DFT results

Pd2ZrSn [Fm-3m] by r²SCAN => unscreened intraband plasma energy 4.21 eV, lowest plasmon excitation energy 14.22 eV, solar absorptivity of the opaque material 52 %, visible transmittance T$_{vis}$ at a film thickness of 10 nm 31 %, avg. Im ε$_{inter}$ for λ from 800 to 2500 nm 18
HfWB2 [Amm2] by r²SCAN => unscreened intraband plasma energy 3.37 eV, smallest eigenvalue of the unscreened plasma frequency tensor 2.82 eV, lowest plasmon excitation energy 22.84 eV, solar absorptivity of the opaque material 44 %, visible transmittance T$_{vis}$ at a film thickness of 10 nm 22 %, hyperbolic spectral bandwidth Δ(ħω) 0.00 eV
FeNi$_{6}$Ag [No. 123] by r²SCAN => unscreened intraband plasma energy 6.26 eV, smallest eigenvalue of the unscreened plasma frequency tensor 5.92 eV, quasi-static Q$_{LSPR}$ (−ε$_{1}$/ε$_{2}$) at 633 nm 0.66, solar absorptivity of the opaque material 29 %, visible transmittance T$_{vis}$ at a film thickness of 10 nm 19 %, hyperbolic spectral bandwidth Δ(ħω) 0.00 eV
Nb$_{2}$Ni$_{9}$Ga [No. 123] by r²SCAN => unscreened intraband plasma energy 2.21 eV, smallest eigenvalue of the unscreened plasma frequency tensor 1.71 eV, lowest plasmon excitation energy 16.16 eV, solar absorptivity of the opaque material 37 %, visible transmittance T$_{vis}$ at a film thickness of 10 nm 12 %, hyperbolic spectral bandwidth Δ(ħω) 0.00 eV
TaRuRhAl [F-43m] by r²SCAN => unscreened intraband plasma energy 3.49 eV, lowest plasmon excitation energy 19.38 eV, solar absorptivity of the opaque material 53 %, visible transmittance T$_{vis}$ at a film thickness of 10 nm 23 %, avg. Im ε$_{inter}$ for λ from 800 to 2500 nm 17
NiCo2S4 [Fd-3m] by r²SCAN => unscreened intraband plasma energy 2.73 eV, solar absorptivity of the opaque material 50 %, visible transmittance T$_{vis}$ at a film thickness of 10 nm 22 %, avg. Im ε$_{inter}$ for λ from 800 to 2500 nm 15
CaZrP [No. 129] by r²SCAN => unscreened intraband plasma energy 3.02 eV, smallest eigenvalue of the unscreened plasma frequency tensor 0.73 eV, lowest plasmon excitation energy 15.89 eV, interband threshold energy E$_{ib}$ 0.54 eV, solar absorptivity of the opaque material 59 %, visible transmittance T$_{vis}$ at a film thickness of 10 nm 47 %
TaV$_{4}$W$_{5}$ [No. 123] by r²SCAN => unscreened intraband plasma energy 7.01 eV, smallest eigenvalue of the unscreened plasma frequency tensor 6.25 eV, lowest plasmon excitation energy 23.99 eV, quasi-static Q$_{LSPR}$ (−ε$_{1}$/ε$_{2}$) at 633 nm 0.03, solar absorptivity of the opaque material 35 %, visible transmittance T$_{vis}$ at a film thickness of 10 nm 19 %
La$_{2}$Pt$_{15}$Au$_{2}$ [No. 166] by r²SCAN => unscreened intraband plasma energy 3.49 eV, smallest eigenvalue of the unscreened plasma frequency tensor 3.30 eV, lowest plasmon excitation energy 23.15 eV, quasi-static Q$_{LSPR}$ (−ε$_{1}$/ε$_{2}$) at 633 nm 0.30, solar absorptivity of the opaque material 34 %, visible transmittance T$_{vis}$ at a film thickness of 10 nm 21 %
Pt3Cu8 [C2/m] by r²SCAN => unscreened intraband plasma energy 5.51 eV, smallest eigenvalue of the unscreened plasma frequency tensor 5.00 eV, quasi-static Q$_{LSPR}$ (−ε$_{1}$/ε$_{2}$) at 633 nm 0.53, solar absorptivity of the opaque material 32 %, visible transmittance T$_{vis}$ at a film thickness of 10 nm 26 %, hyperbolic spectral bandwidth Δ(ħω) 0.00 eV
LaZr [No. 57] by r²SCAN => unscreened intraband plasma energy 2.84 eV, smallest eigenvalue of the unscreened plasma frequency tensor 2.56 eV, lowest plasmon excitation energy 10.30 eV, quasi-static Q$_{LSPR}$ (−ε$_{1}$/ε$_{2}$) at 633 nm 0.33, solar absorptivity of the opaque material 33 %, visible transmittance T$_{vis}$ at a film thickness of 10 nm 18 %
CaAgAu$_{3}$ [No. 63] by r²SCAN => unscreened intraband plasma energy 4.65 eV, smallest eigenvalue of the unscreened plasma frequency tensor 4.46 eV, quasi-static Q$_{LSPR}$ (−ε$_{1}$/ε$_{2}$) at 633 nm 0.89, solar absorptivity of the opaque material 34 %, visible transmittance T$_{vis}$ at a film thickness of 10 nm 38 %, hyperbolic spectral bandwidth Δ(ħω) 0.00 eV
ordered Mg$_{0.25}$Zn$_{0.75}$Au [No. 123] by r²SCAN => unscreened intraband plasma energy 8.79 eV, smallest eigenvalue of the unscreened plasma frequency tensor 8.55 eV, quasi-static Q$_{LSPR}$ (−ε$_{1}$/ε$_{2}$) at 633 nm 0.94, solar absorptivity of the opaque material 18 %, visible transmittance T$_{vis}$ at a film thickness of 10 nm 21 %, hyperbolic spectral bandwidth Δ(ħω) 0.00 eV
BaLaAu$_{4}$ [No. 119] by r²SCAN => unscreened intraband plasma energy 3.41 eV, smallest eigenvalue of the unscreened plasma frequency tensor 3.20 eV, lowest plasmon excitation energy 7.95 eV, quasi-static Q$_{LSPR}$ (−ε$_{1}$/ε$_{2}$) at 633 nm 0.13, solar absorptivity of the opaque material 46 %, visible transmittance T$_{vis}$ at a film thickness of 10 nm 34 %
La8PtGa2 [C2/m] by r²SCAN => unscreened intraband plasma energy 2.14 eV, smallest eigenvalue of the unscreened plasma frequency tensor 1.79 eV, lowest plasmon excitation energy 11.42 eV, quasi-static Q$_{LSPR}$ (−ε$_{1}$/ε$_{2}$) at 633 nm 0.32, solar absorptivity of the opaque material 35 %, visible transmittance T$_{vis}$ at a film thickness of 10 nm 20 %
Pd$_{2}$Ag$_{2}$AuIn$_{2}$ [No. 12] by r²SCAN => unscreened intraband plasma energy 6.80 eV, smallest eigenvalue of the unscreened plasma frequency tensor 6.26 eV, quasi-static Q$_{LSPR}$ (−ε$_{1}$/ε$_{2}$) at 633 nm 1.1, solar absorptivity of the opaque material 27 %, visible transmittance T$_{vis}$ at a film thickness of 10 nm 36 %, hyperbolic spectral bandwidth Δ(ħω) 0.00 eV
TaPtTe$_{5}$ [No. 63] by r²SCAN+rVV10 => unscreened intraband plasma energy 3.06 eV, smallest eigenvalue of the unscreened plasma frequency tensor 0.91 eV, lowest plasmon excitation energy 18.36 eV, solar absorptivity of the opaque material 53 %, visible transmittance T$_{vis}$ at a film thickness of 10 nm 35 %, hyperbolic spectral bandwidth Δ(ħω) 0.45 eV
ScMgPt2Ga4 [Amm2] by r²SCAN => unscreened intraband plasma energy 4.88 eV, smallest eigenvalue of the unscreened plasma frequency tensor 4.43 eV, lowest plasmon excitation energy 14.95 eV, quasi-static Q$_{LSPR}$ (−ε$_{1}$/ε$_{2}$) at 633 nm 0.01, solar absorptivity of the opaque material 39 %, visible transmittance T$_{vis}$ at a film thickness of 10 nm 22 %
Y$_{5}$ZrPt$_{6}$ [No. 71] by r²SCAN => unscreened intraband plasma energy 5.19 eV, smallest eigenvalue of the unscreened plasma frequency tensor 4.44 eV, lowest plasmon excitation energy 10.98 eV, quasi-static Q$_{LSPR}$ (−ε$_{1}$/ε$_{2}$) at 633 nm 0.24, solar absorptivity of the opaque material 40 %, visible transmittance T$_{vis}$ at a film thickness of 10 nm 40 %
AcTl$_{2}$O [No. 129] by r²SCAN+rVV10 => unscreened intraband plasma energy 4.95 eV, smallest eigenvalue of the unscreened plasma frequency tensor 0.62 eV, lowest plasmon excitation energy 9.73 eV, quasi-static Q$_{LSPR}$ (−ε$_{1}$/ε$_{2}$) at 633 nm 0.04, solar absorptivity of the opaque material 37 %, visible transmittance T$_{vis}$ at a film thickness of 10 nm 29 %
Ba$_{2}$Pt$_{6}$GaSi [No. 166] by r²SCAN => unscreened intraband plasma energy 3.22 eV, smallest eigenvalue of the unscreened plasma frequency tensor 1.69 eV, lowest plasmon excitation energy 11.30 eV, solar absorptivity of the opaque material 46 %, visible transmittance T$_{vis}$ at a film thickness of 10 nm 27 %, hyperbolic spectral bandwidth Δ(ħω) 0.00 eV
BaMg$_{4}$Zn$_{2}$ [No. 65] by r²SCAN => unscreened intraband plasma energy 5.58 eV, smallest eigenvalue of the unscreened plasma frequency tensor 5.00 eV, lowest plasmon excitation energy 10.35 eV, quasi-static Q$_{LSPR}$ (−ε$_{1}$/ε$_{2}$) at 633 nm 1.2, solar absorptivity of the opaque material 25 %, visible transmittance T$_{vis}$ at a film thickness of 10 nm 31 %
PtIn [P63/mmc] by r²SCAN => unscreened intraband plasma energy 6.76 eV, smallest eigenvalue of the unscreened plasma frequency tensor 5.28 eV, lowest plasmon excitation energy 11.63 eV, quasi-static Q$_{LSPR}$ (−ε$_{1}$/ε$_{2}$) at 633 nm 0.31, solar absorptivity of the opaque material 37 %, visible transmittance T$_{vis}$ at a film thickness of 10 nm 31 %
Ca3Ga5 [Cmcm] by r²SCAN => unscreened intraband plasma energy 2.92 eV, smallest eigenvalue of the unscreened plasma frequency tensor 2.06 eV, lowest plasmon excitation energy 12.97 eV, solar absorptivity of the opaque material 44 %, visible transmittance T$_{vis}$ at a film thickness of 10 nm 18 %, hyperbolic spectral bandwidth Δ(ħω) 0.00 eV